Calculated properties

At the DFT (r2SCAN) level, interstitial O near the interface of amorphous Al2O3 on amorphous InGa3Zn2O8 (6.9 Å into the amorphous InGa3Zn2O8 from interface 2, bonded to 2 O at charge +2, bonded to 1 Ga + 2 In at charge -2) (remark: one site in one model; a metastable level in HSE06; includes a wider rearrangement of the stack; the defect moves or rebonds away from this site; its depth differs with its charge; the same calculation in HSE06 missed its lab check) shows a thermodynamic charge-state transition energy (+1/-2) measured from the valence band top of amorphous InGa3Zn2O8 of 0.68 eV.